DFT results

B adatom on Si-terminated NiSi2(111) by rev-vdW-DF2 => shortest interfacial B–Ni bond, adsorbate B to surface Ni 2.06 Å, shortest interfacial B–Si bond, adsorbate B to surface Si 2.07 Å
BCl3 on an initially clean (110) surface of NiAl, adsorbed as the whole molecule, 1.08 per square nanometre by vdW-DF2 => closest bonding distance of adsorbate B to surface Ni 2.08 Å
BBB* on the Ni-terminated δ-Ni2Si(100) surface (axes b < a < c) by rev-vdW-DF2 => shortest interfacial B–Ni bond, adsorbate B to surface Ni 2.07 Å, shortest interfacial B–Si bond, adsorbate B to surface Si 2.11 Å, B–B bond length in the adsorbate 1.61 Å
BH2Cl adsorbed on Ni(111) by rev-vdW-DF2 => shortest interfacial B–Ni bond, adsorbate B to surface Ni 2.01 Å, shortest interfacial H–Ni bond, adsorbate H to surface Ni 1.68 Å, shortest interfacial Cl–Ni bond, adsorbate Cl to surface Ni 2.38 Å, B–H bond distance in the adsorbate 1.30 Å, B–Cl bond distance in the adsorbate 1.85 Å